Simulation summary

According to rMS-RPBEl, AlSc4Zr (P4/mmm) has an E_f of -0.1 eV per atom.
According to rVV10, Mg4Cl3FAt4 (I-42m) has a V/N of 28 Å3/atom.
At the PBEsol level, SnGe3S2Se2 (R3m) (-1.5% biaxial strain in the (0001) plane) shows a unit-cell edge length a of 3.845 Å, a unit-cell parameter c of 40.13 Å, a density of 5.416 g/cm^3, an average nearest-neighbor distance ⟨d_NN⟩ of 2.641 Å, a shortest Se–X distance (X in the first shell) of 2.644 Å and a d_max from Se to its first coordination shell of 2.922 Å.
At the rVV10 level, TiPtS3Te (P3m1) shows a V/N of 22 Å3/atom.